Computed values

GGA-PBEsol gives a S-for-C substitution in 4H-SiC (space group P6₃mc, hexagonal) (4H polytype, +2 charge state at the carbon h site) an on-site IFC of S (softest axis) of 18.3 eV/Å², an on-site force constant of S along the intermediate principal axis of 18.5 eV/Å² and an on-site IFC of S (stiffest axis) of 18.5 eV/Å². BEEF-vdW on rev-vdW-DF2 geometries gives an ordered monolayer of the phosphonic acid C6H6F9O3P (R-PO(OH)2 → RPO3H* + ½ H2, R = 1H,1H,2H,2H-perfluorohexyl) on bare Mo(110) surface (remark: not checked against measurements; a small difference, which magnifies errors) a reaction energy ΔE_r per molecule inserted into the monolayer (from 2.38 to 2.86 molecules/nm², negative if downhill) of -2.8 eV and a reaction energy ΔE_r per molecule inserted into the monolayer (from 2.86 to 3.58 molecules/nm², negative if downhill) of -2.9 eV.